DFT results

* bare TiN(100), O atom (bonded to Mo, and to Ti of the surface; one of 2 alike) of intact adsorbed MoO2Cl2, coverage 0.86 per nm²: r2SCAN ΔSCF on r2SCAN+rVV10 geometries (remark: its lab check passed, but had no case like this) O 1s core-electron binding energy (CEBE) from EF on a scale anchored to one measured line 529.84 eV
* adsorbate layer of CH₃C on Si-terminated C54-type TiSi₂(111), surface cell area 1.36 nm²: rev-vdW-DF2 (remark: the surface itself rearranges; lies above a mixture of thinner and denser layers in rev-vdW-DF2) work function at a coverage of 5.9 per nm² 3.95 eV, average net Bader charge on each adsorbate at 5.9 nm^-2 -1.70 e
* PF₃/Pt(111), surface cell area 1.29 nm²: rev-vdW-DF2 (remark: a forced packing, past saturation) integral adsorption energy per adsorbate at 6.2 nm⁻² (negative if bound) -1.15 eV, integral adsorption energy per adsorbate at 7.0 nm⁻² (negative if bound) -0.86 eV
* surface reaction Rh(cyclo[C(CH₂)CHCHCHCH])(chd)(ads) → Rh(chd)(ads) + cyclo[C(CH₂)CHCHCHCH](ads) on Rh(111), chd: 1,3-cyclohexadiene: harmonic transition-state theory on rev-vdW-DF2 (remark: this method missed its lab check on barriers; no saddle, as the path falls straight to the products) log10 of the forward rate constant in s⁻¹ at 200 °C 10.7, log10 of the forward rate constant in s⁻¹ at 300 °C 11.1, log10 of the forward rate constant in s⁻¹ at 400 °C 11.3, log10 of the backward rate constant in site⁻¹ s⁻¹ at 300 °C and unit coverages 7.8
* the gas-phase dissociative electron attachment e⁻ + InBr2I → InBr2⁻ + I: PBE0-D3(BJ)//ωB97X-D3(BJ) (remark: not checked against measurements) 0 K thermochemical threshold energy -0.64 eV
* bare Ru(0001) surface, C atom (in CO; bonded to O, and to Ru of the surface) of reacted CoCp(CO)2 (split into C6H5CoO (on Ru) and CO (on Ru)), areal coverage of 0.99 per square nanometer: RPBE ΔSCF on r2SCAN+rVV10 geometries (remark: its lab check passed, but had no case like this; other products may be lower) C 1s core-electron binding energy (CEBE) from EF on a scale anchored to one measured line 285.47 eV
* electron-induced cleavage of a free InCl(PH₃) molecule into neutral InCl, the PH₃⁺ fragment ion and 2 outgoing electrons: CCSD(T)//ωB97X-D3(BJ) (remark: not checked against measurements) 0 K thermochemical threshold energy 9.97 eV
* one Ni atom on free-standing monolayer h-BN with a four-atom hole (one N and its three neighbours) whose 6 rim atoms each carry one H, at the transition state for passing through: r2SCAN+rVV10 distance from the sheet's mid-plane 1.50 angstrom, q_Bader(Ni) 0.08 e, site-projected moment of Ni (Hirshfeld scheme) 1.65 μ_B, total spin magnetic moment 2 μ_B, shortest Ni-H distance 1.76 angstrom, shortest Ni-N distance 1.92 angstrom